Simulation summary

According to DFT-LDA, an isolated sheet of rhombohedral PbCdTe2 (space group R3m) (1L) has a theoretical lowest direct bandgap of 0.912 eV.
According to DFT (PBE), the (11-20) face of hexagonal chromium mononitride (CrN) (space group P-6m2) (thickness t = 6.7 Å) has an electron work function of 4.52 eV.
At the DFT-LDA level, trigonal Sn2SiGe3 (space group P3m1) shows an electronic DOS in a window of about ±0.2 eV centered on the Fermi energy of 0.036 states/eV per atom.
According to HSE06 hybrid DFT, a (11-20)-oriented trigonal Al2NP surface (space group P3m1) (thickness t = 7.0 Å) has an electron affinity of 3.44 eV.